{"compound": "low-density amorphous InGaZnO4 (5.24 g/cm³)", "system": "Ga atom (bonded to 4 O; 3.68 Å from the defect) at an O vacancy holding one H (charge -1; as H on metal; the missing O was bonded to 2 In and 1 Zn; nearest metals In at 1.6 Å, In at 1.8 Å, Zn at 2.2 Å, Zn at 2.6 Å and In at 3.4 Å)", "method": "r²SCAN", "remark": "such values missed their lab check; a learned potential made the glass; metals trap two of the electrons, and in HSE06 such forms are almost never as stable as charge +1; the sign means little, as η is near 1", "C_Q(⁷¹Ga) [MHz]": -7.6, "asymmetry parameter of the nuclear quadrupole interaction": 0.90}
{"compound": "β-Si3N4", "space_group": "P63/m", "system": "Ir on Si's site, in its lowest form at each charge", "method": "DD-r2SCAN", "remark": "not checked against measurements", "(0/+1) charge transition level above the VBM [eV]": 2.07, "pressure coefficient of ε(+1/0) − E_V [meV/GPa]": 3, "d(E_C − E_T)/dp, +1/0 level [meV/GPa]": 11}